Calculated properties

compound & symmetry & system & functional & result \\
\hline
monoclinic KAgAu2Se2 & C2/m & - & HSE06 & calculated minimum direct energy gap 2.490 eV \\
cubic distrontium silicide & - & +0.8% (001) biaxial strain & GAM & calculated minimum direct energy gap 0.288 eV \\
cubic vanadium(IV) oxide & Fm-3m & - & rSCAN & electronic DOS in a window of about ±0.2 eV centered on the Fermi energy 0.629 states/eV per atom; mean Fermi speed 1.481 10⁵ m/s; near-E_F spin polarization 100 %; largest local spin magnetic moment μ_spin 1.149 μB \\
cubic MgTiCu2 & Fm-3m & - & r2SCAN & bulk elastic modulus 114 GPa \\